crystal	case	functional	remark	initial-state Ga 1s binding-energy shift (relative to its element's mean in the defect-free film) [eV]	initial-state Ga 1s binding-energy shift (relative to the same atom without the defect) [eV]
In-Ga-Zn oxide (amorphous, 2:3:1 metal atomic ratio)	Ga atom (bonded to 4 O; 2.73 Å from the defect) at interstitial H (charge -1; as H on metal; nearest metals In at 1.9 Å, In at 2.0 Å, Ga at 2.7 Å, In at 3.1 Å and Zn at 3.2 Å)	DFT (r2SCAN)	not checked against measurements; a learned potential made the glass; usually not the lowest form at this charge; includes a lasting rearrangement of the glass; without the cell's charged background, about 0.2 eV higher per unit of positive charge; with the core hole its sign may differ	0.06	-0.03
a-InGaO (In:Ga = 1:2)	Ga atom (bonded to 4 O; to 5 O without the defect; 2.28 Å from the defect) at an O vacancy holding two H (charge +2; as one H on metal and a hydroxyl; the missing O was bonded to 3 Ga; nearest metals Ga at 1.8 Å, Ga at 2.3 Å, Ga at 2.7 Å, Ga at 3.0 Å and Ga at 3.0 Å)	DFT (r2SCAN)	not checked against measurements; a learned potential made the glass; without the cell's charged background, about 0.2 eV higher per unit of positive charge; with the core hole its sign may differ	-0.02	0.31
amorphous Ga-Zn oxide (Ga:Zn = 5:1)	Ga atom (bonded to 3 O and 1 H; to 4 O without the defect; 1.69 Å from the defect) at an O vacancy holding one H (charge +1; as H on metal; the missing O was bonded to 3 Ga; nearest metals Ga at 1.7 Å, Ga at 1.8 Å, Ga at 2.6 Å, Ga at 3.3 Å and Ga at 3.4 Å)	DFT (r2SCAN)	not checked against measurements; a learned potential made the glass; includes a lasting rearrangement of the glass; without the cell's charged background, about 0.2 eV higher per unit of positive charge; with the core hole its sign may differ	0.95	0.82
In-Ga-Zn oxide (amorphous, 1:4:1 metal atomic ratio)	Ga atom (neighbours O at 1.83, 1.90, 1.94, 1.99 and 2.05 Å; nearest metal Ga at 2.89 Å; 2.41 Å from the defect) at interstitial H (charge +1; as a hydroxyl; nearest metals Ga at 2.4 Å, Ga at 2.4 Å, Ga at 2.8 Å, Zn at 3.0 Å and Ga at 3.1 Å)	DFT (r2SCAN)	not checked against measurements; a learned potential made the glass; without the cell's charged background, about 0.2 eV higher per unit of positive charge; with the core hole its sign may differ	0.19	0.44
a-InGaO (In:Ga = 1:5)	Ga atom (bonded to 4 O; to 5 O without the defect; 3.75 Å from the defect) at interstitial H (charge -1; as a hydroxyl; nearest metals Ga at 2.2 Å, Ga at 2.3 Å, In at 2.7 Å, Ga at 3.3 Å and Ga at 3.6 Å)	DFT (r2SCAN)	not checked against measurements; a learned potential made the glass; the structure isn't a minimum in HSE06; it may ionize in a larger cell; metals trap two of the electrons, and in HSE06 such forms are almost never as stable as charge +1; without the cell's charged background, about 0.2 eV higher per unit of positive charge; with the core hole its sign may differ	0.24	-0.14
a-InGaO (In:Ga = 1:1)	Ga atom (bonded to 4 O; 3.12 Å from the defect) at interstitial H (charge +1; as a hydroxyl; nearest metals Ga at 2.5 Å, In at 2.6 Å, In at 2.9 Å, Ga at 3.1 Å and Ga at 3.2 Å)	DFT (r2SCAN)	not checked against measurements; a learned potential made the glass; without the cell's charged background, about 0.2 eV higher per unit of positive charge; with the core hole its sign may differ	-0.03	0.03
a-GaZnO (Ga:Zn = 2:1)	Ga atom (bonded to 4 O; 2.92 Å from the defect) at interstitial H (charge -1; as a hydroxyl; nearest metals Ga at 2.2 Å, Ga at 2.2 Å, Zn at 2.4 Å, Ga at 2.9 Å and Ga at 3.1 Å)	DFT (r2SCAN)	not checked against measurements; a learned potential made the glass; metals trap two of the electrons; without the cell's charged background, about 0.2 eV higher per unit of positive charge; with the core hole its sign may differ	0.02	0.00
amorphous Ga2O3	Ga atom (bonded to 5 O; to 4 O without the defect; 3.24 Å from the defect) at an O vacancy (charge +2; the missing O was bonded to 3 Ga; nearest metals Ga at 1.9 Å, Ga at 2.2 Å, Ga at 2.9 Å, Ga at 3.0 Å and Ga at 3.2 Å)	DFT (r2SCAN)	not checked against measurements; a learned potential made the glass; includes a lasting rearrangement of the glass; without the cell's charged background, about 0.2 eV higher per unit of positive charge; with the core hole its sign may differ	-0.24	-0.25
a-GaZnO (Ga:Zn = 1:1)	Ga atom (bonded to 4 O; 3.77 Å from the defect) at interstitial H (charge +1; as a hydroxyl; nearest metals Zn at 2.3 Å, Zn at 2.4 Å, Zn at 2.4 Å, Zn at 2.6 Å and Ga at 3.6 Å)	DFT (r2SCAN)	not checked against measurements; a learned potential made the glass; without the cell's charged background, about 0.2 eV higher per unit of positive charge; with the core hole its sign may differ	0.06	0.11
amorphous InGaZnO4 quenched at 3 K/ps	Ga atom (bonded to 4 O; 3.04 Å from the defect) at an O vacancy with one H 2.3 Å away (charge -1; as H on metal; the missing O was bonded to 2 In and 1 Ga; the metals nearest to the vacant site are Ga at 1.4 Å, In at 1.8 Å, In at 2.2 Å, Ga at 3.3 Å and Zn at 3.5 Å)	DFT (r2SCAN)	not checked against measurements; a learned potential made the glass; metals trap two of the electrons, and in HSE06 such forms are almost never as stable as charge +1; without the cell's charged background, about 0.2 eV higher per unit of positive charge; with the core hole its sign may differ	-0.17	0.06
In-Ga-Zn oxide (amorphous, 1:1:2 metal atomic ratio)	Ga atom (bonded to 4 O; 2.54 Å from the defect) at interstitial H (charge -1; as a hydroxyl; nearest metals Zn at 2.4 Å, Zn at 2.5 Å, Zn at 2.5 Å, Ga at 2.5 Å and Zn at 2.9 Å)	DFT (r2SCAN)	not checked against measurements; a learned potential made the glass; it may ionize in a larger cell; metals trap two of the electrons, and in HSE06 such forms are almost never as stable as charge +1; without the cell's charged background, about 0.2 eV higher per unit of positive charge; with the core hole its sign may differ	-0.05	0.22
In-Ga-Zn oxide (amorphous, 3:2:1 metal atomic ratio)	Ga atom (bonded to 4 O; 3.85 Å from the defect) at interstitial H (charge -1; as H on metal; nearest metals In at 1.8 Å, In at 1.9 Å, In at 2.7 Å, In at 3.0 Å and Zn at 3.2 Å)	DFT (r2SCAN)	not checked against measurements; a learned potential made the glass; usually not the lowest form at this charge; without the cell's charged background, about 0.2 eV higher per unit of positive charge; with the core hole its sign may differ	0.21	-0.12